Within r2SCAN, $\mathrm{Cr_{i}}$ migration in β-carborundum (path: the lowest for long-range travel, charge +1) (remark: not checked against measurements) is found to have a minimum eigenvalue of ΔP$_{ij}$ = P$_{ij}$(saddle) − ⟨P$_{ij}$(ground state)⟩, averaged over orientations, P being the elastic dipole tensor (positive for expansion) of -6.4 eV, a middle principal value of the elastic dipole difference between the transition state and the orientational average of the ground state, positive for expansion of 11.6 eV and a largest principal value of the saddle-point elastic dipole tensor relative to the orientationally averaged ground-state dipole tensor (positive for lattice expansion) of 11.6 eV.

$\mathrm{F_{i}}$ migration in theta-aluminium oxide (path: the lowest for long-range travel along one line, charge -1) was studied in HSE06 (remark: not checked against measurements), where its minimum eigenvalue of ΔP$_{ij}$ = P$_{ij}$(saddle) − ⟨P$_{ij}$(ground state)⟩, averaged over orientations, P being the elastic dipole tensor (positive for expansion) equals -12.1 eV, its middle principal value of the elastic dipole difference between the transition state and the orientational average of the ground state, positive for expansion equals -0.1 eV and its largest principal value of the saddle-point elastic dipole tensor relative to the orientationally averaged ground-state dipole tensor (positive for lattice expansion) equals 4.9 eV.

Pd migration by the interstitial mechanism in HfO2 (space group Pca21) (path: the lowest for long-range travel along one line, charge 0) was studied in PBEsol (remark: not checked against measurements), where its minimum eigenvalue of ΔP$_{ij}$ = P$_{ij}$(saddle) − ⟨P$_{ij}$(ground state)⟩, averaged over orientations, P being the elastic dipole tensor (positive for expansion) equals -4.2 eV, its middle principal value of the elastic dipole difference between the transition state and the orientational average of the ground state, positive for expansion equals 4.5 eV and its largest principal value of the saddle-point elastic dipole tensor relative to the orientationally averaged ground-state dipole tensor (positive for lattice expansion) equals 12.3 eV.

Within PBEsol, $\mathrm{Fe_{i}}$ migration in ordered Hf$_{0.5}$Zr$_{0.5}$O$_{2}$ (space group Pc) (an ordered alloy, path: the lowest for long-range travel along one line, charge 0) (remark: a rival form or path lies close; the supercell may bias an open shell's anisotropy; not checked against measurements) is found to have a minimum eigenvalue of ΔP$_{ij}$ = P$_{ij}$(saddle) − ⟨P$_{ij}$(ground state)⟩, averaged over orientations, P being the elastic dipole tensor (positive for expansion) of -3.7 eV, a middle principal value of the elastic dipole difference between the transition state and the orientational average of the ground state, positive for expansion of 0.6 eV and a largest principal value of the saddle-point elastic dipole tensor relative to the orientationally averaged ground-state dipole tensor (positive for lattice expansion) of 13.1 eV.

Within PBEsol, Br migration by the interstitial mechanism in diamond cubic Si (space group Fd-3m) (path: the lowest for long-range travel, charge +1) (remark: a change of spin could lower the barrier; a rival form or path lies close; the same calculation in r2SCAN missed its lab check) is found to have a minimum eigenvalue of ΔP$_{ij}$ = P$_{ij}$(saddle) − ⟨P$_{ij}$(ground state)⟩, averaged over orientations, P being the elastic dipole tensor (positive for expansion) of -4.0 eV, a middle principal value of the elastic dipole difference between the transition state and the orientational average of the ground state, positive for expansion of 1.8 eV and a largest principal value of the saddle-point elastic dipole tensor relative to the orientationally averaged ground-state dipole tensor (positive for lattice expansion) of 7.0 eV.

$\mathrm{Ta_{i}}$ migration in gallium mononitride (path: the lowest for long-range travel within one plane, charge +2) was studied in PBEsol (remark: a rival form or path lies close; the supercell may bias an open shell's anisotropy; not checked against measurements), where its minimum eigenvalue of ΔP$_{ij}$ = P$_{ij}$(saddle) − ⟨P$_{ij}$(ground state)⟩, averaged over orientations, P being the elastic dipole tensor (positive for expansion) equals -5.8 eV, its middle principal value of the elastic dipole difference between the transition state and the orientational average of the ground state, positive for expansion equals 0.6 eV and its largest principal value of the saddle-point elastic dipole tensor relative to the orientationally averaged ground-state dipole tensor (positive for lattice expansion) equals 11.6 eV.

Ge migration by the interstitial mechanism in C (space group Fd-3m) (path: the lowest for long-range travel, charge +2) was studied in r2SCAN (remark: a rival form or path lies close; this method missed its lab check), where its minimum eigenvalue of ΔP$_{ij}$ = P$_{ij}$(saddle) − ⟨P$_{ij}$(ground state)⟩, averaged over orientations, P being the elastic dipole tensor (positive for expansion) equals -37.3 eV, its middle principal value of the elastic dipole difference between the transition state and the orientational average of the ground state, positive for expansion equals -3.2 eV and its largest principal value of the saddle-point elastic dipole tensor relative to the orientationally averaged ground-state dipole tensor (positive for lattice expansion) equals 35.3 eV.

$\mathrm{N_{i}}$ migration in monoclinic gallia (path: the lowest for long-range travel along one line, charge +3) was studied in HSE06 (remark: a rival form or path lies close; not checked against measurements), where its minimum eigenvalue of ΔP$_{ij}$ = P$_{ij}$(saddle) − ⟨P$_{ij}$(ground state)⟩, averaged over orientations, P being the elastic dipole tensor (positive for expansion) equals -3.7 eV, its middle principal value of the elastic dipole difference between the transition state and the orientational average of the ground state, positive for expansion equals -2.4 eV and its largest principal value of the saddle-point elastic dipole tensor relative to the orientationally averaged ground-state dipole tensor (positive for lattice expansion) equals 6.0 eV.

Ga migration by the interstitial mechanism in alpha-quartz SiO2 (space group P3221) (path: the lowest for long-range travel along one line, charge +1) was studied in r2SCAN (remark: not checked against measurements), where its minimum eigenvalue of ΔP$_{ij}$ = P$_{ij}$(saddle) − ⟨P$_{ij}$(ground state)⟩, averaged over orientations, P being the elastic dipole tensor (positive for expansion) equals -4.3 eV, its middle principal value of the elastic dipole difference between the transition state and the orientational average of the ground state, positive for expansion equals 0.8 eV and its largest principal value of the saddle-point elastic dipole tensor relative to the orientationally averaged ground-state dipole tensor (positive for lattice expansion) equals 3.7 eV.

Within r2SCAN, $\mathrm{Cr_{i}}$ migration in zinc monoxide (path: the lowest for long-range travel within one plane, charge +3) (remark: the supercell may bias an open shell's anisotropy; not checked against measurements) is found to have a minimum eigenvalue of ΔP$_{ij}$ = P$_{ij}$(saddle) − ⟨P$_{ij}$(ground state)⟩, averaged over orientations, P being the elastic dipole tensor (positive for expansion) of 2.6 eV, a middle principal value of the elastic dipole difference between the transition state and the orientational average of the ground state, positive for expansion of 7.3 eV and a largest principal value of the saddle-point elastic dipole tensor relative to the orientationally averaged ground-state dipole tensor (positive for lattice expansion) of 9.4 eV.

Within PBEsol, $\mathrm{Li_{i}}$ migration in magnesium monoxide (path: the lowest for long-range travel, charge +1) (remark: not checked against measurements) is found to have a minimum eigenvalue of ΔP$_{ij}$ = P$_{ij}$(saddle) − ⟨P$_{ij}$(ground state)⟩, averaged over orientations, P being the elastic dipole tensor (positive for expansion) of -6.8 eV, a middle principal value of the elastic dipole difference between the transition state and the orientational average of the ground state, positive for expansion of 6.5 eV and a largest principal value of the saddle-point elastic dipole tensor relative to the orientationally averaged ground-state dipole tensor (positive for lattice expansion) of 11.5 eV.

$\mathrm{Na_{i}}$ migration in calcium difluoride (space group Fm-3m) (path: the lowest for long-range travel, charge +1) was studied in r2SCAN (remark: not checked against measurements), where its minimum eigenvalue of ΔP$_{ij}$ = P$_{ij}$(saddle) − ⟨P$_{ij}$(ground state)⟩, averaged over orientations, P being the elastic dipole tensor (positive for expansion) equals 2.6 eV, its middle principal value of the elastic dipole difference between the transition state and the orientational average of the ground state, positive for expansion equals 3.9 eV and its largest principal value of the saddle-point elastic dipole tensor relative to the orientationally averaged ground-state dipole tensor (positive for lattice expansion) equals 9.5 eV.

Within PBEsol, H migration by the interstitial mechanism in Au (space group Fm-3m) (path: the lowest for long-range travel) (remark: this method missed its lab check) is found to have a minimum eigenvalue of ΔP$_{ij}$ = P$_{ij}$(saddle) − ⟨P$_{ij}$(ground state)⟩, averaged over orientations, P being the elastic dipole tensor (positive for expansion) of -1.2 eV, a middle principal value of the elastic dipole difference between the transition state and the orientational average of the ground state, positive for expansion of -0.9 eV and a largest principal value of the saddle-point elastic dipole tensor relative to the orientationally averaged ground-state dipole tensor (positive for lattice expansion) of -0.9 eV.

Within HSE06, $\mathrm{Co_{i}}$ migration in c-indium sesquioxide (path: the lowest for long-range travel, charge +2) (remark: a rival form or path lies close; the supercell may bias an open shell's anisotropy; not checked against measurements) is found to have a minimum eigenvalue of ΔP$_{ij}$ = P$_{ij}$(saddle) − ⟨P$_{ij}$(ground state)⟩, averaged over orientations, P being the elastic dipole tensor (positive for expansion) of -0.4 eV, a middle principal value of the elastic dipole difference between the transition state and the orientational average of the ground state, positive for expansion of 9.4 eV and a largest principal value of the saddle-point elastic dipole tensor relative to the orientationally averaged ground-state dipole tensor (positive for lattice expansion) of 11.5 eV.

Within PBEsol, $\mathrm{Ge_{i}}$ migration in aluminium nitride (path: the lowest for long-range travel within one plane, charge 0) (remark: a rival form or path lies close; not checked against measurements) is found to have a minimum eigenvalue of ΔP$_{ij}$ = P$_{ij}$(saddle) − ⟨P$_{ij}$(ground state)⟩, averaged over orientations, P being the elastic dipole tensor (positive for expansion) of -13.3 eV, a middle principal value of the elastic dipole difference between the transition state and the orientational average of the ground state, positive for expansion of -0.6 eV and a largest principal value of the saddle-point elastic dipole tensor relative to the orientationally averaged ground-state dipole tensor (positive for lattice expansion) of 14.0 eV.

Within RPBE, Mn migration by the vacancy mechanism in Mo (space group Im-3m) (path: the lowest for long-range travel, on Mo's site, paired with a vacancy of Mo) (remark: a rival form or path lies close; a doubtful electronic state; the same calculation in PBEsol missed its lab check) is found to have a minimum eigenvalue of ΔP$_{ij}$ = P$_{ij}$(saddle) − ⟨P$_{ij}$(ground state)⟩, averaged over orientations, P being the elastic dipole tensor (positive for expansion) of -5.1 eV, a middle principal value of the elastic dipole difference between the transition state and the orientational average of the ground state, positive for expansion of 0.3 eV and a largest principal value of the saddle-point elastic dipole tensor relative to the orientationally averaged ground-state dipole tensor (positive for lattice expansion) of 1.1 eV.